[transition-state theory on rev-vdW-DF2//r²SCAN+rVV10] bare C54-TiSi2(001), MoO2Cl2 adsorbed on a full inhibitor layer of butanal (bound by butanal → C4H7O* + H*; 3.8 per nm²), 1.57 nm² cell (remark: not checked against measurements; other bonds change too; the reference layer relaxed to a lower form; the slab has a lower form; with estimated vibrations): activation energy for molecular desorption from the Arrhenius equation at 400 °C = 1.65 eV, common logarithm of k_des in s⁻¹ for the molecularly adsorbed species leaving intact at 250 °C = 2.0, common logarithm of k_des in s⁻¹ for the molecularly adsorbed species leaving intact at 400 °C = 5.6, common logarithm of k_des in s⁻¹ for the molecularly adsorbed species leaving intact at 550 °C = 7.8
[r²SCAN+rVV10//PBE0-D3(BJ)] gas-phase reaction Al(CH3CH(CH3)O)I2 → AlHI2 + CH3C(CH3)O (remark: not checked against measurements): reaction enthalpy at 298 K = 184.1 kJ mol⁻¹
[r²SCAN+rVV10] methylated amorphous SiO2 (a model of SiOCH), with 2.8 Si-CH3 and 1.4 OH per nm², reaction O-H* + Mo(PhEt)2 → O-Mo(PhEt)(PhEt·H)* (Mo(PhEt)2 = bis(ethylbenzene)molybdenum), 1.45 nm² cell (remark: not checked against measurements; one patch of a glass that a learned potential made; the slab may have a lower form): energy change of reaction from isolated reactants to adsorbed products = -0.58 eV
[optB88-vdW//rev-vdW-DF2] CH3CH(C)NC(CH3)N adsorbate on Co(0001) (remark: the same calculation in rev-vdW-DF2 missed its lab check): ΔE_form with CH4, NH3 and H2 gases as the energy reference = 4.79 eV